Calculated properties

Task: estimate the LDA result for an ultrathin sheet of Ti2HfSe6 (P-31m) (2L) (remark: doubtful).
Answer: work function Φ 5.58 eV

Task: estimate the r²SCAN result for the (0 1 0) surface plane of W6NbTa (Imm2) (9.0 Å thick).
Answer: work function Φ 4.73 eV

Q: What does GGA-PBEsol give for the (11-20) surface plane of InTi2N MAX phase (6.1 Å thick)?
A: The work function Φ is 3.52 eV.

Task: estimate the HSE result for the (10-10) surface of Ni2CuIn2 (P-3m1) (7.1 Å film) (remark: doubtful).
Answer: work function Φ 4.29 eV

Task: estimate the r²SCAN result for a thin (110)-oriented layer of V5Ti (~14 Å thick ({211} of the parent cubic lattice), outermost V replaced by Cr).
Answer: work function Φ 4.29 eV

Q: What does GGA-PBEsol give for the (1 1 0) surface plane of Al5Ni4Ti (P4/mmm) (8.1 Å thick)?
A: The work function Φ is 4.61 eV.

Task: estimate the HSE result for the (0 0 1) surface plane of Rh4Cr3 (C2/m) (11.6 Å thick).
Answer: work function Φ 4.05 eV

Q: What does optPBE-vdW give for the (0 1 0) surface plane of Pd2YbSi (Pnma) (6.9 Å thick)?
A: The work function Φ is 4.17 eV.

Q: What does HISS give for the (110) surface of Ag4Sn (I4/m) (13.8 Å film)?
A: The work function Φ is 3.79 eV.

Q: What does GGA-PBEsol give for the (1 1 0) surface plane of CoFe3Mn (Imm2) (7.9 Å thick) (remark: doubtful)?
A: The work function Φ is 5.19 eV.

Task: estimate the SG4 result for the (1 1 0) surface plane of Mo2NbTa3 (P4/mmm) (4.5 Å thick).
Answer: work function Φ 4.46 eV

Q: What does r2SCAN+SOC give for the (11-20) surface of Ti2RhC (R-3m) (7.4 Å film)?
A: The work function Φ is 3.50 eV.

Task: estimate the MS0 result for a thin (10-10)-oriented layer of Al6PdLa2 (~10 Å thick, indexed on the ordered crystal's axes, outermost Al replaced by Ga).
Answer: work function Φ 2.98 eV

Task: estimate the GGA-PBEsol result for the (0 1 0) surface plane of PdYGe2 (P21/m) (8.5 Å thick).
Answer: work function Φ 4.07 eV

Q: What does BEEF-vdW give for the (1 0 1) surface plane of Ga3VNb4 (I4/mcm) (4.4 Å thick)?
A: The work function Φ is 4.08 eV.

Task: estimate the r²SCAN result for the (0 0 1) surface plane of CsIF (I4/mmm) (10.5 Å thick).
Answer: work function Φ 6.30 eV

Q: What does GGA-PBEsol give for a thin (100)-oriented layer of FeCuSb (with a thickness of about 8 Å)?
A: The work function Φ is 4.53 eV.

Task: estimate the GGA-PBEsol result for the (1 0 0) surface plane of Ag4Au5 (I4/mmm) (8.6 Å thick) (remark: doubtful).
Answer: work function Φ 4.80 eV

Q: What does GGA-PBEsol give for the (1 1 0) surface plane of WTi2 (I4/mmm) (11.3 Å thick)?
A: The work function Φ is 4.63 eV.

Q: What does HSE give for a thin (001)-oriented layer of Sc3GeS2 (~11 Å thick ({110} of the parent cubic lattice), outermost Sc replaced by Y)?
A: The work function Φ is 2.09 eV.

Q: What does HSE give for the (1 1 0) surface plane of ZnFe4Hf5 (P4/mmm) (8.8 Å thick)?
A: The work function Φ is 4.40 eV.

Task: estimate the HSE result for the (110) surface of BaCaZn (P4/nmm) (10.9 Å film).
Answer: work function Φ 2.54 eV

Task: estimate the r²SCAN result for the (1 1 0) surface plane of YbB6 (Pm-3m) (11.6 Å thick).
Answer: work function Φ 5.24 eV
As measured, YbB6 (Pm-3m) has a work function of 3.13 eV (thermionic emission).

Task: estimate the LDA result for the (001) surface of MnCoPt2Ni2 (P2/m) (19.0 Å film).
Answer: work function Φ 5.39 eV

Q: What does GGA-PBEsol give for the (0 1 0) surface plane of AlIn2F6 (C2/m) (10.8 Å thick) (remark: doubtful)?
A: The work function Φ is 5.72 eV.

Q: What does r²SCAN give for a thin (110)-oriented layer of Rh4Ir (~8 Å thick ({210} of the parent cubic lattice), outermost Rh replaced by Co)?
A: The work function Φ is 4.50 eV.

Task: estimate the WC result for the (110) surface of Ta2WMo (P4/mmm) (9.1 Å film).
Answer: work function Φ 4.41 eV

Q: What does HSE give for the (0 1 0) surface plane of ScLaC (Pmmn) (13.7 Å thick)?
A: The work function Φ is 2.63 eV.

Q: What does HISS give for the (1 0 0) surface plane of Mo2V6Nb (C2/m) (9.1 Å thick)?
A: The work function Φ is 3.75 eV.

Task: estimate the r2SCAN+D3(BJ) result for the (1 1 0) surface plane of Al3Pd7 (C2/m) (11.6 Å thick).
Answer: work function Φ 4.58 eV

Q: What does GGA-PBEsol give for the (110) surface of HgTl (Pm-3m) (8.0 Å film)?
A: The work function Φ is 3.93 eV.

Task: estimate the GGA-PBEsol result for the (0001) surface plane of Sn2Ir2Zn (P-3m1) (11.0 Å thick).
Answer: work function Φ 4.31 eV